Calculated properties

GeSiO4 [Cmmm], +3% biaxial strain in the (001) plane by r2SCAN → energy relative to the unstrained cell 20.35 meV/atom, mean in-plane stress, positive in tension 11.69 GPa
orthorhombic BaSi<sub>6</sub>N<sub>8</sub> [Imm2], +0.5% biaxial strain in the (100) plane by MACE-MPA-0 (machine-learned potential) → energy relative to the unstrained cell 0.618 meV/atom, mean in-plane stress, positive in tension 1.615 GPa